GGA-PBE predicts that Ni₂In₃ [P3̄m1] has a unit-cell edge length a of 4.440 Å, a c lattice constant of 5.350 Å, a crystallographic density D_x of 8.396 g cm⁻³, a nearest-neighbor distance averaged over all atoms of 2.652 Å and a mean separation ⟨d⟩ between indium and its 6 closest neighbors of 2.754 Å. Experiment gives it a = 4.387, c = 5.295 Å (δ', D5_13).

HSE06@PBE gives a (101̄0)-oriented wurtzite magnesium telluride surface [P6₃mc] (4.0 Å thick) an EA of 2.65 eV.

MEAM (force field) predicts that Pt₃Ni₄ [C2/m] has a mean atomic volume of 12.8 Å^3/atom.

r2SCAN+rVV10 predicts that a (0001)-oriented trigonal tellurium surface [P3₁21] (6.0 Å thick) has an EA of 5.31 eV. In the lab, Te (P3121) shows an electron affinity of 4.6 eV.

GGA-PBE gives the (110) surface of rock-salt SrTe [Fm-3m] (9.4 Å film) a surface energy of 0.61 J m-2.

r2SCAN meta-GGA predicts that a neutral titanium monovacancy (next to 2 Pt and 6 Si) in Ti₄Pt₃NiSi₈ [Pm] (32-atom supercell, elemental reference states) (remark: doubtful: it includes the strain energy of another functional's geometry) has an energy of formation of 2.12 eV.

r2SCAN+SOC gives a thin (101̄0)-oriented layer of germanium telluride (with a thickness of about 7 Å) an ionization potential (IP) of 4.37 eV.

PBE+D3(BJ) gives a two-dimensional structure of BiSbS₂I₂ [Pmc2₁] (1L) a nearest-neighbor distance averaged over all atoms of 2.751 Å, a separation of the outermost nuclei along the surface normal of 11.15 Å, a unit-cell edge length a of 4.116 Å and a lattice parameter b of 8.764 Å.